{"formula": "gaseous Si(CH2tBu)F3", "case": "name: trifluoro(neopentyl)silane", "xc": "B2GP-PLYP-D3(BJ)//ωB97X-D3(BJ)", "remark": "not checked against measurements; the ion is at best metastable", "anion vertical detachment energy [eV]": 1.65}
{"formula": "amorphous SiO2 with 4.1 OH per nm²", "case": "reaction O-H* + Hf(NEtMe)4 → O-Hf(NEtMe)3* + HNEtMe (Hf(NEtMe)4 = tetrakis(ethylmethylamido)hafnium) at a full inhibitor layer of trimethoxy(propyl)silane (bound by Si(nPr)(OMe)3 + H* → SiC5H13O2* + CH4O; 2.8 per nm²), less one molecule per cell,, 1.45 nm² cell, gas at 10 Pa", "xc": "transition-state theory on rev-vdW-DF2//r2SCAN+rVV10", "remark": "not checked against measurements; from a constrained structure, not a true saddle; one patch of a glass that a learned potential made; the slab has a lower form; with estimated vibrations", "log10 of the reverse rate constant in s⁻¹ (250 °C)": 7.9, "log10 of the reaction probability per collision (250 °C)": -5.5}
{"formula": "adsorbed CHCHCH on Si-terminated CoSi2(111)", "xc": "r2SCAN+rVV10//rev-vdW-DF2", "remark": "the same calculation in rev-vdW-DF2 missed its lab check", "formation energy (against CH4(g) and H2(g)) [eV]": 3.42}
{"formula": "1.5×10²¹ cm⁻³ B-doped Si3Ge (P-4m2 host, Ge-site dopant fraction 12.5%)", "case": "long-range-ordered alloy, regularly spaced neutral dopants, constrained to the pristine r2SCAN cell, no SO coupling", "xc": "TASK on r2SCAN geometries", "remark": "not checked against measurements", "Fermi level below the valence band edge [eV]": 0.466, "Fermi level below the conduction band edge [eV]": 1.228}
{"formula": "O at an interstitial site in amorphous In-Ga-Zn oxide (In:Ga:Zn = 1:1:4 at. ratio)", "case": "at a site where it rests at charge 0 as a peroxide ion, with O bonded to Zn at 1.94 Å, Zn at 1.94 Å, In at 2.54 Å, and O bonded to In at 2.12 Å, Zn at 2.21 Å", "xc": "HISS", "remark": "a learned potential made the glass; not checked against measurements, and a related check on crystals missed; one site in one model", "transition level below conduction band (0/-2) [eV]": 1.38, "transition level above valence band (0/-2) [eV]": 1.83}
{"formula": "bare Ru(0001)", "case": "ordered monolayer of the thiol C11H25NS (R-SH → RS* + ½ H2, R = 11-aminoundecyl), 3.97 molecules per nm², 1 per cell", "xc": "rev-vdW-DF2", "remark": "not checked against measurements", "reaction energy per molecule (from the uncoated surface and the gas, negative if favourable) [eV]": -3.14, "reaction energy per area (from the uncoated surface and the gas, negative if favourable) [eV/nm²]": -12.5, "work function of the uncoated surface [eV]": 5.34}
{"formula": "free-standing (010)-oriented film of polar orthorhombic HfO2 (Pmn21, 2 cation layers thick)", "case": "3.4 x 5.1 x 3.8 Å reference cell for hkl, uncovered surfaces", "xc": "r2SCAN+rVV10", "remark": "not checked against measurements", "mean bond length of O bound to 2 cations (at the surface) [Å]": 1.97, "mean Bader charge of O bound to 2 cations (at the surface) [e]": -1.24, "mean bond length of O bound to 4 cations (at the surface) [Å]": 2.22, "mean Bader charge of O bound to 4 cations (at the surface) [e]": -1.35}
{"formula": "activated complex through which CH4 oxidatively adds to RhCl(PF3)2 in the gas phase to yield RhH(CH3)Cl(PF3)2", "case": "on the S = 0 spin surface", "xc": "ωB97X-D3(BJ)", "C-H distance (breaking bond) [Å]": 1.61, "C-H Mayer bond order (breaking bond)": 0.26, "Rh-C distance (forming bond) [Å]": 2.11, "Rh-C Mayer bond order (forming bond)": 0.80, "Rh-H distance (forming bond) [Å]": 1.54, "Rh-H Mayer bond order (forming bond)": 0.73}
{"formula": "amorphous oxide with a metal composition of In:Ga:Zn = 1:3:2", "case": "Zn atom (bonded to 4 O; 3.19 Å from the defect) at an O vacancy holding one H (charge -1; as H on metal; the missing O was bonded to 1 In, 1 Ga and 1 Zn; nearest metals Zn at 1.8 Å, In at 2.3 Å, Ga at 2.8 Å, Zn at 3.2 Å and Ga at 3.5 Å)", "xc": "LAK on r2SCAN geometries", "remark": "such values missed their lab check; a learned potential made the glass; metals trap two of the electrons, and in HSE06 such forms are almost never as stable as charge +1; includes a lasting rearrangement of the glass", "quadrupole coupling C_Q of ⁶⁷Zn [MHz]": 17.4}
{"formula": "aqueous conversion of [WO2(C6H4NO2)(OH)(H2O)] (distorted octahedral, singlet, ligand bound by 1 carboxyl O and 1 ring N) to [WO2(C6H4NO2)(OH)] (trigonal bipyramidal, singlet, ligand bound by 1 carboxyl O and 1 ring N)", "case": "balanced by liquid water; ligand, in any protonation state: picolinate", "xc": "PBE0-D3(BJ)/SMD//B3LYP-D4 with no outer waters", "remark": "not checked against measurements", "standard Gibbs energy change at 25 °C [kJ/mol]": 13.4}
{"formula": "cubic AlOs", "sg": "Pm-3m", "case": "one C atom captured by the Al monovacancy, C coordinated by 4 Os and 1 Al, vacancy formation energy included, C referenced to diamond and removed Al to elemental Al", "xc": "PBEsol on rescaled r2SCAN geometries", "remark": "not checked against measurements", "solution energy (without zero-point energy) [eV]": 3.90}
{"formula": "an adlayer of C2H5 on Al-terminated Al3Ti(110)", "case": "1.4 nm² cell", "xc": "r2SCAN+rVV10//rev-vdW-DF2", "remark": "not checked against measurements", "mean formation energy per adsorbate (0.7 per nm², against CH4(g) and H2(g)) [eV]": 1.36, "mean formation energy per adsorbate (2.9 per nm², against CH4(g) and H2(g)) [eV]": 1.29, "mean formation energy per adsorbate (4.3 per nm², against CH4(g) and H2(g)) [eV]": 1.27, "mean formation energy per adsorbate (5.0 per nm², against CH4(g) and H2(g)) [eV]": 1.31, "mean formation energy per adsorbate (5.7 per nm², against CH4(g) and H2(g)) [eV]": 1.36, "mean formation energy per adsorbate (6.4 per nm², against CH4(g) and H2(g)) [eV]": 1.41}
{"formula": "first transition structure in the reaction where H3PO4 cleaves the Si–N bond of Si(NH2)3–NHSi(NH2)3 (a molecular model of silicon nitride) in water", "case": "3 further explicit waters, etchant at 1 mol/L, associative path; at this point: Si-O forms", "xc": "B3LYP-D4/C-PCM", "Si-N distance (bond to the leaving group) [Å]": 1.713, "magnitude of the imaginary frequency [cm-1]": 35, "Si-O distance (forming bond) [Å]": 2.566, "angle between the forming bond and the bond to the leaving group [degrees]": 74}
{"formula": "[Co(C4H2O4)(H2O)5](aq)", "case": "octahedral, quartet, ligand bound by 1 carboxyl O; ligand, in any protonation state: maleate", "xc": "ωB97M-V/SMD//B3LYP-D4 with no outer waters", "HOMO energy [eV]": -9.547, "LUMO energy (may be a diffuse state) [eV]": 0.593, "continuum solvation energy [kJ/mol]": -217.5, "dipole moment [D]": 16.74}
{"formula": "bare (001) face of TiSi2 in the C54 structure (Strukturbericht notation)", "case": "tetrakis(dimethylamido)hafnium adsorbed, in-plane cell area 1.57 nm²", "xc": "transition-state theory on optB88-vdW//r2SCAN+rVV10", "remark": "not checked against measurements; the slab has a lower form", "Arrhenius activation energy of molecular desorption (250 °C) [eV]": 3.23, "log10 of the rate constant of molecular desorption in s⁻¹ (150 °C)": -14.8, "log10 of the rate constant of molecular desorption in s⁻¹ (250 °C)": -7.4, "log10 of the rate constant of molecular desorption in s⁻¹ (350 °C)": -2.4, "log10 of the rate constant of molecular desorption in s⁻¹ (450 °C)": 1.2}
{"formula": "2H-MoSe2", "sg": "P63/mmc", "case": "Cr on Mo's site", "xc": "HSE", "remark": "this method missed its lab check", "highest stable charge [e]": 0.00, "lowest stable charge [e]": -1}
{"formula": "amorphous Al2O3 with 7.2 OH per 100 Å² of surface", "case": "reaction O-[C3H9Si]* + AlMe2(OiPr) → O-AlMe(OiPr)* + [C3H9Si]Me (AlMe2(OiPr) = isopropoxodimethylaluminium) at a full inhibitor layer of (dimethylamino)trimethylsilane (bound by SiMe3(NMe2) + H* → SiC3H9* + C2H7N; 2.7 per nm²), in-plane cell area 1.11 nm²", "xc": "rev-vdW-DF2//r2SCAN+rVV10", "remark": "not checked against measurements; one patch of a glass that a learned potential made; the slab has a lower form", "transition-state energy (relative to the separated reactants) [eV]": 0.42, "activation barrier (from the adsorbed state) [eV]": 1.45, "reaction energy (from the separated reactants to the adsorbed products) [eV]": -0.74, "reaction energy (from the separated reactants to the separated products) [eV]": -0.49}
{"formula": "hexagonal cadmium(II) sulfide (CdS)", "sg": "P6_3mc", "case": "intrinsic I_2 fault on the (0001) plane, ε_xx = ε_yy = −2%, with x and y in the plane", "xc": "LDA on r2SCAN geometries", "remark": "not checked against measurements", "fault energy [mJ/m²]": 3.4}
{"formula": "first intermediate in the aqueous cleavage of the Si-N bond of SiF3-N(SiH3)2 (a cluster model of silicon nitride) by HF2⁻ with NH4⁺", "case": "3 further explicit waters, etchant at 1 mol/L, its parts already together, associative path; at this point: adduct", "xc": "B3LYP-D4/C-PCM", "Si-N distance (bond to the leaving group) [Å]": 1.728}
{"formula": "H-terminated Si(001)-(2×1) except at the reaction site", "case": "reaction Si3H8(g) → Si2H5* + SiH3* (dissociative adsorption) at neighbouring atoms of two dimers in one row (bare Si and bare Si), in-plane supercell area 2.36 nm²", "xc": "r2SCAN+rVV10", "remark": "not checked against measurements", "adsorption energy before reaction (negative if bound) [eV]": -0.50, "reaction energy (from the separated reactants to the product) [eV]": -2.83}
{"formula": "gas-phase dissociative electron attachment e⁻ + ZnCpMe → ZnMe + Cp⁻", "xc": "r2SCAN-D4//ωB97X-D3(BJ)", "remark": "not checked against measurements", "thermochemical threshold energy at 0 K [eV]": 1.24}
{"formula": "reduced-density amorphous InGaZnO4 (ρ = 5.24 g cm⁻³)", "case": "O atom (bonded to 1 In, 1 Ga and 2 Zn at 1.90 to 2.33 Å), sample 2, generated by quenching, no defect introduced", "xc": "r²SCAN", "remark": "such values missed their lab check; a learned potential made the glass", "quadrupole coupling C_Q of ¹⁷O [MHz]": 1.59, "field-gradient asymmetry η": 0.89}
{"formula": "amorphous In-Ga mixed oxide with a molar In-to-Ga ratio of 1:2", "case": "In atom (bonded to 6 O; 2.55 Å from the defect) at interstitial H (charge +1; as a hydroxyl; nearest metals Ga at 2.3 Å, In at 2.5 Å, Ga at 2.7 Å, Ga at 2.8 Å and In at 3.1 Å)", "xc": "r²SCAN", "remark": "such values missed their lab check, which had only other elements; a learned potential made the glass", "quadrupole coupling C_Q of ¹¹⁵In [MHz]": 162, "field-gradient asymmetry η": 0.54}
{"formula": "orthorhombic OsScB2", "sg": "Pnma", "case": "r²SCAN geometry, b < a < c setting", "xc": "r2SCAN + Boltzmann transport with a constant mean free path", "remark": "this method missed its lab check; the bands' parts of the mean Hall coefficient nearly cancel, so unequal scattering could change even its sign", "ordinary weak-field Hall coefficient at 295 K (negative if electron-like) (field along a) [×10⁻¹⁰ m³/C]": -11.7, "ordinary weak-field Hall coefficient at 295 K (negative if electron-like) (field along b) [×10⁻¹⁰ m³/C]": 2.07, "ordinary weak-field Hall coefficient at 295 K (negative if electron-like) (field along c) [×10⁻¹⁰ m³/C]": 1.09, "ordinary weak-field Hall coefficient at 295 K (negative if electron-like) (averaged over directions) [×10⁻¹⁰ m³/C]": -2.85}
{"formula": "gas-phase dissociative electron attachment e⁻ + GaMe2(OtBu) → GaMe2 + OtBu⁻", "xc": "PBE0-D3(BJ)//ωB97X-D3(BJ)", "remark": "not checked against measurements", "thermochemical threshold energy at 0 K [eV]": 2.27}
{"formula": "R-type 2L-WSe2 in a sliding-induced stacking transition from AbA BcB to AbA CaC", "case": "stacking sequence read from the bottom up, capital letters denote anions", "xc": "optB86b-vdW", "remark": "not checked against measurements; sensitive to the choice of valence shells", "energy of a shear domain wall (Frenkel-Kontorova model) [eV/nm]": 0.937, "energy of a tensile domain wall (Frenkel-Kontorova model) [eV/nm]": 1.464, "width of a tensile domain wall (Frenkel-Kontorova model) [nm]": 6.50}
{"formula": "amorphous oxide with a metal composition of In:Ga:Zn = 2:1:1", "case": "O atom (bonded to 3 In and 1 Ga at 1.86 to 2.37 Å), sample 4, generated by quenching, no defect introduced", "xc": "r²SCAN", "remark": "such values missed their lab check; a learned potential made the glass; the sign means little, as η is near 1", "quadrupole coupling C_Q of ¹⁷O [MHz]": 1.67, "field-gradient asymmetry η": 0.97}
{"formula": "amorphous In-Ga-Zn oxide (In:Ga:Zn = 2:2:1)", "case": "O atom (bonded to 2 In, 1 Ga and 1 Zn; 3.22 Å from the defect) at interstitial H (charge -1; as a hydroxyl; nearest metals Ga at 2.4 Å, In at 2.4 Å, Zn at 2.5 Å, Zn at 2.7 Å and In at 3.1 Å)", "xc": "r²SCAN", "remark": "such values missed their lab check; a learned potential made the glass; metals trap two of the electrons, and in HSE06 such forms are almost never as stable as charge +1; includes a lasting rearrangement of the glass", "quadrupole coupling C_Q of ¹⁷O [MHz]": 2.61, "field-gradient asymmetry η": 0.87}
{"formula": "amorphous Ga-Zn mixed oxide with a molar Ga-to-Zn ratio of 1:1", "case": "Zn atom (bonded to 4 O; 2.40 Å from the defect) at interstitial H (charge +1; as a hydroxyl; nearest metals Zn at 2.4 Å, Zn at 2.4 Å, Zn at 2.5 Å, Ga at 2.6 Å and Ga at 2.7 Å)", "xc": "LAK on r2SCAN geometries", "remark": "such values missed their lab check; a learned potential made the glass; includes a lasting rearrangement of the glass", "quadrupole coupling C_Q of ⁶⁷Zn [MHz]": -15.2}
{"formula": "Ba-doped tetragonal (P42/nmc) HfO2 with Ba on 3.12% of cation sites and compensating vacancies on 1.56% of O sites", "case": "zero stress, one Hf31BaO63 special quasirandom structure (SQS)", "xc": "GGA-PBEsol", "remark": "the same calculation in r2SCAN+rVV10 missed its lab check; the tetragonal cell is distorted, and is tetragonal only on average", "energy relative to the polar Pca21 phase [meV per formula unit]": 49.7}
{"formula": "2H-MoSe2 (P63/mmc) with Br on 1.56% of the Se sites (5.0×10²⁰ cm⁻³)", "case": "bulk layered crystal, periodic array of neutral dopants, at the undoped r2SCAN+rVV10 lattice, no spin-orbit coupling", "xc": "LAK on r2SCAN+rVV10 geometries", "remark": "not checked against measurements; one dopant per cell can't show mixed charge states", "number of free electrons per dopant": 1}
{"formula": "AlF2* → AlF* + F* on Ir(111)", "xc": "rev-vdW-DF2", "Al-F distance in the transition state (breaking bond) [Å]": 3.60, "magnitude of the transition state's imaginary frequency (rigid slab) [cm-1]": 64, "net Bader charge on the adsorbate in the transition state [e]": 0.67, "zero-point correction to the forward barrier [eV]": -0.02}